Relaxed structures from a DFT study of interstitial O near the interface of SiO2 on the polar faces of 4H-SiC

They can include metastable forms and reference structures, such as a clean host or a free molecule. Learned potentials proposed many of the starting structures, and made any amorphous part.

A periodic cell (C182H16O127Si240, charge +1, net moment 1 μB), relaxed in HSE06:
565
Lattice="10.6704 11.089 0 -11.524 11.089 0 -0.8096 0.6209 25.9901" pbc="T T T"
C 4.059 4.633 0.518
C 3.63 15.723 0.512
C 3.167 7.624 0.639
C 2.739 18.713 0.64
C 0.969 5.3 0.734
C -4.944 6.863 0.714
C 6.154 6.862 0.718
C -2.826 9.032 0.716
C 8.272 9.031 0.715
C -3.561 12.136 0.75
C 7.536 12.135 0.744
C -6.589 12.722 0.664
C 4.506 12.723 0.659
C 0.541 16.389 0.739
C 1.888 2.381 0.776
C -1.083 3.052 0.803
C -1.914 6.068 0.815
C 0.18 8.291 0.817
C -5.793 9.817 0.797
C 5.304 9.817 0.794
C -8.779 10.56 0.776
C 2.316 10.562 0.774
C -0.675 11.203 0.784
C 10.424 11.202 0.781
C 1.458 13.471 0.777
C -1.511 14.142 0.81
C -4.492 14.979 0.797
C 6.604 14.979 0.789
C -2.34 17.157 0.822
C -0.245 19.378 0.821
Si 2.751 5.852 1.181
Si -7.896 13.986 1.246
Si 3.199 13.987 1.242
Si 2.323 16.94 1.182
Si -6.223 8.086 1.342
Si 4.874 8.086 1.343
Si -4.064 10.327 1.285
Si 7.033 10.327 1.282
Si -5.789 16.218 1.306
Si 5.307 16.218 1.3
Si 0.607 3.579 1.396
Si -2.361 4.32 1.398
Si -0.227 6.585 1.445
Si -3.246 7.322 1.357
Si 1.893 8.819 1.353
Si -1.118 9.501 1.389
Si -7.063 11.043 1.375
Si 4.033 11.044 1.37
Si -10.065 11.751 1.393
Si 1.03 11.752 1.394
Si -4.928 13.265 1.367
Si 6.168 13.265 1.359
Si 0.178 14.669 1.402
Si -2.788 15.409 1.408
Si -3.672 18.411 1.361
Si 1.467 19.907 1.356
Si -1.544 20.589 1.388
Si -1.892 12.455 1.515
Si 9.205 12.454 1.509
Si -0.654 17.673 1.451
C 2.751 5.843 3.133
C 2.322 16.932 3.136
C -3.223 7.32 3.24
C -6.221 8.073 3.226
C 4.877 8.072 3.227
C 1.904 8.806 3.24
C -4.064 10.314 3.205
C 7.033 10.312 3.2
C 4.034 11.037 3.249
C 6.166 13.241 3.244
C -7.903 13.987 3.173
C 3.192 13.988 3.171
C -5.796 16.2 3.208
C 5.299 16.201 3.201
C -3.649 18.408 3.245
C 1.478 19.893 3.244
C 0.619 3.609 3.273
C -2.363 4.358 3.27
C -0.222 6.572 3.297
C -1.1 9.523 3.27
C -7.062 11.037 3.254
C -10.055 11.757 3.271
C 1.04 11.758 3.273
C -1.923 12.479 3.35
C 9.175 12.477 3.342
C -4.93 13.241 3.253
C 0.191 14.699 3.28
C -2.789 15.447 3.281
C -0.649 17.66 3.305
C -1.525 20.61 3.27
Si 2.341 4.126 3.825
Si 4.448 6.34 3.829
Si -4.507 8.572 3.839
Si 6.592 8.571 3.841
Si 4.881 14.477 3.845
Si 1.912 15.215 3.83
Si 4.02 17.43 3.827
Si 0.21 1.896 3.925
Si -0.653 4.844 3.894
Si -3.662 5.595 3.855
Si 1.496 7.072 3.853
Si -1.518 7.804 3.891
Si -7.491 9.307 3.871
Si 3.605 9.308 3.867
Si 0.617 10.026 3.884
Si -2.372 10.753 3.909
Si 8.725 10.751 3.903
Si -5.353 11.52 3.871
Si 5.743 11.519 3.863
Si -8.339 12.268 3.862
Si 2.757 12.269 3.859
Si -0.218 12.985 3.932
Si -3.227 13.723 3.903
Si 7.87 13.723 3.892
Si -6.215 14.477 3.852
Si -1.08 15.933 3.905
Si -4.087 16.684 3.864
Si 1.069 18.161 3.86
Si -1.943 18.893 3.896
Si 0.191 21.115 3.885
C 2.344 4.125 5.736
C -3.657 5.597 5.747
C 4.455 6.342 5.736
C 1.494 7.074 5.747
C -4.508 8.567 5.738
C 6.592 8.564 5.743
C 4.885 14.471 5.745
C 1.912 15.214 5.744
C 4.025 17.433 5.731
C 0.201 1.898 5.799
C -0.655 4.849 5.772
C -1.514 7.808 5.772
C -7.49 9.305 5.765
C 3.607 9.305 5.76
C 0.621 10.03 5.777
C -2.373 10.759 5.792
C 8.724 10.755 5.782
C -5.354 11.51 5.766
C 5.742 11.507 5.754
C -8.34 12.262 5.764
C 2.757 12.263 5.761
C -0.227 12.987 5.807
C -3.228 13.724 5.787
C 7.869 13.722 5.772
C -6.211 14.47 5.754
C -1.083 15.939 5.786
C -4.082 16.685 5.76
C 1.063 18.162 5.758
C -1.939 18.897 5.78
C 0.195 21.119 5.779
Si 0.64 3.629 6.378
Si -2.371 4.362 6.37
Si 2.761 5.844 6.378
Si -0.217 6.579 6.366
Si -3.234 7.328 6.359
Si -6.213 8.067 6.369
Si 4.884 8.069 6.365
Si 1.907 8.798 6.384
Si -1.087 9.531 6.397
Si -4.083 10.278 6.397
Si 7.015 10.28 6.391
Si -7.061 11.027 6.391
Si 4.037 11.028 6.385
Si -10.042 11.758 6.402
Si 1.057 11.756 6.4
Si -1.944 12.489 6.398
Si 9.152 12.486 6.382
Si -4.938 13.231 6.388
Si 6.158 13.228 6.373
Si -7.912 13.981 6.385
Si 3.186 13.982 6.384
Si 0.209 14.716 6.393
Si -2.797 15.451 6.384
Si -5.793 16.197 6.368
Si 5.302 16.201 6.357
Si 2.336 16.933 6.383
Si -0.646 17.667 6.381
Si -3.656 18.416 6.369
Si 1.481 19.888 6.39
Si -1.512 20.623 6.396
C -2.366 4.359 8.247
C -0.212 6.583 8.242
C -3.236 7.334 8.235
C 5.299 16.203 8.24
C 0.646 3.629 8.256
C 2.758 5.843 8.276
C -6.21 8.066 8.264
C 4.885 8.068 8.26
C -9.19 8.799 8.281
C 1.908 8.798 8.274
C -1.085 9.536 8.279
C -4.083 10.281 8.288
C 7.014 10.285 8.282
C -7.061 11.024 8.289
C 4.036 11.024 8.282
C -10.043 11.762 8.293
C 1.056 11.759 8.288
C -1.945 12.491 8.279
C 9.151 12.482 8.255
C -4.94 13.224 8.28
C 6.154 13.218 8.256
C -7.91 13.973 8.285
C 3.188 13.976 8.282
C 0.209 14.716 8.28
C -2.793 15.449 8.269
C -5.792 16.196 8.261
C 2.333 16.932 8.281
C -0.645 17.67 8.265
C -3.654 18.419 8.255
C -1.509 20.629 8.281
Si -1.056 3.108 8.843
Si -1.934 6.116 8.818
Si 6.565 14.949 8.829
Si 1.05 5.347 8.903
Si -4.933 6.833 8.883
Si -7.906 7.568 8.912
Si 3.187 7.568 8.906
Si 0.199 8.3 8.893
Si -2.8 9.045 8.898
Si -5.789 9.784 8.919
Si 5.309 9.789 8.912
Si -8.764 10.525 8.913
Si 2.335 10.522 8.907
Si -11.759 11.272 8.903
Si -0.658 11.264 8.899
Si -3.65 12.004 8.916
Si 7.449 12.013 8.908
Si -6.641 12.742 8.94
Si 4.458 12.743 8.933
Si -9.614 13.492 8.921
Si 1.487 13.488 8.917
Si -1.497 14.21 8.885
Si -4.515 14.95 8.864
Si -7.498 15.696 8.903
Si 3.609 15.698 8.912
Si 0.631 16.437 8.912
Si -2.362 17.189 8.853
Si -5.364 17.928 8.873
Si -0.227 19.394 8.899
Si -3.223 20.147 8.886
C -1.042 3.094 10.703
C -1.934 6.121 10.666
C -4.519 14.944 10.742
C 6.558 14.939 10.679
C -2.367 17.188 10.729
C 1.049 5.342 10.812
C -4.931 6.831 10.779
C -7.902 7.57 10.817
C 3.191 7.568 10.812
C 0.197 8.291 10.782
C -2.8 9.043 10.791
C -5.789 9.784 10.822
C 5.311 9.79 10.817
C -8.768 10.527 10.801
C 2.333 10.522 10.794
C -11.762 11.279 10.794
C -0.658 11.267 10.784
C -3.645 12.005 10.823
C 7.454 12.019 10.818
C -9.613 13.5 10.828
C 1.488 13.493 10.816
C -1.492 14.203 10.779
C -7.503 15.695 10.81
C 3.614 15.698 10.818
C 0.631 16.433 10.817
C -5.364 17.929 10.77
C -0.231 19.388 10.789
C -3.223 20.158 10.781
C -6.642 12.741 10.874
C 4.457 12.74 10.861
Si -2.363 4.355 11.085
Si -2.795 15.444 11.256
Si -5.787 16.19 11.328
Si -3.645 18.428 11.322
Si -1.508 1.43 11.448
Si -5.323 5.094 11.382
Si 2.751 5.849 11.443
Si -0.26 6.56 11.389
Si -3.215 7.296 11.38
Si 4.89 8.074 11.448
Si -9.194 8.803 11.413
Si 1.895 8.801 11.409
Si -1.081 9.534 11.383
Si -4.078 10.271 11.433
Si 7.016 10.297 11.428
Si -10.05 11.767 11.403
Si 1.053 11.76 11.394
Si -1.928 12.486 11.436
Si 6.18 13.259 11.444
Si 0.203 14.707 11.446
Si 2.347 16.935 11.447
Si -0.665 17.658 11.394
Si -1.502 20.642 11.387
Si 0.603 3.622 11.45
Si -6.194 8.06 11.46
Si -7.075 10.994 11.479
Si 4.022 11.003 11.473
Si -4.918 13.235 11.452
Si -7.926 13.987 11.5
Si 3.18 13.99 11.491
C -2.355 4.335 12.807
C -2.811 15.444 13.095
C 1.057 11.761 13.248
C -5.767 16.193 13.224
C -3.638 18.429 13.237
C -5.275 5.082 13.26
C 2.767 5.864 13.348
C -0.288 6.526 13.289
C -3.196 7.263 13.274
C -9.212 8.804 13.287
C 1.875 8.796 13.282
C -1.075 9.54 13.25
C -4.078 10.269 13.321
C 7.016 10.301 13.317
C -10.045 11.77 13.258
C 2.367 16.95 13.349
C -0.688 17.637 13.292
C -1.506 20.65 13.256
C -1.512 1.452 13.425
C 0.565 3.623 13.4
C -6.177 8.054 13.4
C 4.906 8.07 13.389
C -7.08 10.975 13.402
C 4.02 10.985 13.396
C -1.921 12.491 13.377
C -4.895 13.242 13.392
C 6.198 13.273 13.375
C 0.177 14.704 13.364
C -7.931 14.016 13.468
C 3.168 14.008 13.453
Si -4.045 16.691 13.497
Si -0.903 4.789 13.838
Si -3.456 5.433 13.783
Si -1.503 7.803 13.839
Si -1.912 18.915 13.833
Si -2.739 2.882 13.868
Si -6.534 6.298 13.916
Si 4.507 6.33 13.91
Si 1.407 7.077 13.889
Si 6.631 8.576 13.945
Si 0.617 10.043 13.872
Si -10.473 10.051 13.878
Si -2.361 10.738 13.91
Si 8.729 10.781 13.925
Si -3.156 13.797 13.884
Si -1.176 15.918 13.891
Si 1.022 18.175 13.889
Si 0.226 1.873 13.989
Si 2.237 4.2 14.039
Si -4.432 8.515 13.954
Si -7.538 9.212 14.036
Si 3.542 9.228 14.027
Si -5.363 11.489 13.971
Si 5.738 11.536 13.963
Si -8.362 12.234 13.962
Si 2.736 12.238 13.955
Si -0.188 12.952 13.969
Si -6.164 14.498 13.956
Si 4.929 14.508 13.955
Si 1.846 15.281 14.026
C -2.375 4.405 15.125
H 1.256 7.149 15.337
H 0.842 18.238 15.334
O -2.723 14.34 15.445
O -6.303 6.161 15.542
O 4.794 6.17 15.522
O -1.559 7.937 15.467
O -10.432 10.214 15.52
O 0.668 10.212 15.514
O -2.358 10.5 15.541
C -1.939 15.457 15.539
O -2.013 19.013 15.455
O 0.426 1.657 15.646
O 1.964 4.495 15.646
O -4.106 8.555 15.581
O 6.98 8.559 15.564
O 3.322 8.936 15.64
O 8.731 10.5 15.551
O -5.465 11.524 15.582
O 5.635 11.538 15.577
O -8.577 12.114 15.587
O 2.519 12.116 15.582
O -0.002 12.74 15.623
O 5.087 14.721 15.583
O -5.926 14.769 15.561
O 1.559 15.573 15.635
O -7.771 8.93 15.651
Si -2.612 8.993 16.12
Si -3.052 20.083 16.117
H -2.392 4.445 16.21
Si -10.001 11.631 16.218
Si 1.094 11.631 16.209
Si -6.335 16.023 16.506
Si 4.754 16.003 16.514
H -1.724 15.727 16.564
H -1.212 12.841 17.041
H -0.707 1.777 17.09
Si 2.393 5.133 17.083
O 2.454 6.747 17.074
Si -8.034 8.235 17.112
Si 3.07 8.25 17.107
Si 5.785 11.842 17.145
Si 1.963 16.218 17.079
O 1.993 17.832 17.071
Si -5.35 11.809 17.158
O 7.014 12.868 17.324
O -7.651 15.633 17.346
O -4.144 12.837 17.386
O 3.441 15.656 17.385
O -4.837 5.278 17.65
O -2.359 8.939 17.687
O -6.699 12.518 17.724
O 4.449 12.547 17.741
O -5.275 16.402 17.651
O -2.786 20.006 17.678
O -6.588 8.153 17.809
O 4.527 8.197 17.786
O -9.883 11.488 17.814
O 1.21 11.489 17.807
O -1.092 1.542 17.943
O -5.079 10.372 17.856
O 6.064 10.406 17.852
O -1.547 12.63 17.919
O -9.031 9.094 18.054
O 2.067 9.096 18.05
O 1.516 4.595 18.326
O 1.064 15.672 18.305
Si -2.951 13.235 18.391
Si 8.172 13.247 18.387
O -2.387 3.779 18.508
O -2.845 14.858 18.527
Si 5.567 9.077 18.639
O -2.158 6.477 18.711
Si -5.546 9.041 18.652
O -2.604 17.551 18.719
Si -2.719 7.983 18.936
Si -9.627 10.316 18.935
Si 1.465 10.318 18.929
Si -3.15 19.064 18.937
O -4.33 8.058 19.043
O -4.759 19.165 19.044
Si -6.993 13.29 19.123
Si 4.107 13.308 19.136
Si -5.232 5.037 19.246
Si -5.675 16.119 19.242
O -8.547 13.692 19.276
O 2.546 13.698 19.261
O -6.055 14.559 19.359
O 5.037 14.575 19.402
Si -2.412 5.071 19.487
Si -2.864 16.148 19.504
O 0.058 10.017 19.648
Si 1.441 14.803 19.638
Si 1.879 3.713 19.653
H -6.281 5.936 19.716
H -6.741 16.997 19.713
O -0.364 21.105 19.654
O -3.34 12.539 19.797
O 7.739 12.549 19.779
O -6.251 9.534 20.002
O 4.851 9.568 19.983
O -3.889 5.223 20.129
O 2.5 10.658 20.148
O -4.344 16.313 20.139
O 0.518 3.016 20.179
O -8.59 10.658 20.151
O 0.083 14.108 20.175
O -2.06 8.597 20.259
O -6.561 12.241 20.263
O 4.512 12.26 20.284
O -2.479 19.678 20.253
O -1.325 4.849 20.652
Si -7.042 10.761 20.668
Si 4.045 10.772 20.668
O -1.772 15.932 20.664
Si -1.009 9.683 20.816
Si -1.439 20.773 20.814
O 2.435 4.651 20.878
O 1.997 15.752 20.857
Si -0.52 3.597 21.292
O -1.845 10.968 21.326
O 9.237 10.97 21.305
Si -2.844 12.245 21.295
Si 8.241 12.249 21.279
Si -0.95 14.685 21.296
O -1.556 2.453 21.733
O 1.06 6.689 21.766
O -1.974 13.539 21.751
O 0.625 17.786 21.762
O -0.234 9.002 22.063
O -0.673 20.097 22.07
Si 1.656 5.238 22.18
O -6.581 10.692 22.218
O 4.511 10.685 22.217
O -4.171 12.022 22.218
O 6.917 12.023 22.204
Si 1.228 16.335 22.168
O 0.413 4.21 22.486
O -0.011 15.305 22.481
Si 0.201 7.628 22.765
Si -0.232 18.722 22.767
Si -5.473 11.529 23.07
Si 5.62 11.527 23.065
O -1.118 6.787 23.224
O -1.548 17.878 23.229
O 2.534 5.487 23.516
O 2.113 16.581 23.5
O -6.298 12.658 23.848
O 4.796 12.655 23.846
O 1.151 7.918 24.049
O 0.721 19.009 24.049
O -2.264 4.462 24.129
O -2.693 15.552 24.135
O -7.398 14.789 24.25
O 3.694 14.789 24.243
O -1.339 2.033 24.34
O -6.023 5.996 24.327
O -7.164 8.187 24.288
O -4.421 8.248 24.308
O 3.935 8.189 24.291
O -4.938 10.649 24.302
O 6.164 10.649 24.295
O -1.766 13.125 24.348
O -6.451 17.085 24.33
O -4.847 19.335 24.308
O -8.717 10.118 24.355
O 2.377 10.118 24.354
O -2.39 10.383 24.363
O -11.097 11.251 24.357
O -0.004 11.251 24.357
O -8.894 12.673 24.39
O 2.199 12.673 24.386
O -2.814 21.469 24.362
Si -1.503 5.876 24.493
Si -1.931 16.966 24.498
Si -7.844 16.262 24.621
Si 3.251 16.263 24.612
Si -5.782 7.517 24.837
Si 5.316 7.517 24.84
Si -8.659 8.564 24.779
Si 2.439 8.565 24.779
Si 7.313 9.676 24.849
Si -7.44 13.292 24.768
Si 3.653 13.292 24.763
Si -3.786 9.677 24.852
Si -9.598 11.324 24.924
Si 1.496 11.325 24.922
Si -1.467 11.632 24.912
Si 9.632 11.631 24.909
Si -2.299 3.122 25.07
Si -2.727 14.213 25.076
O -0.097 5.665 25.314
O -0.525 16.754 25.319
O -2.538 6.766 25.374
O -4.076 13.234 25.366
O 7.022 13.231 25.36
O -2.966 17.854 25.382
H 0.997 3.01 25.671
H -0.65 8.868 25.713
H 4.465 10.447 25.692
H -6.631 10.451 25.694
H 0.563 14.101 25.673
H -5.27 15.587 25.693
H 5.824 15.588 25.685
H -1.074 19.951 25.716
